Computed values

Task: estimate the r²SCAN result for Lu2NbBiO8 (space group C2).
Answer: density 8.787 g/cm³, mean distance to the nearest neighbour 2.006 Å, lattice constant a 7.203 Å, lattice constant b 10.91 Å, lattice constant c 5.151 Å and β of the conventional cell 133.3 °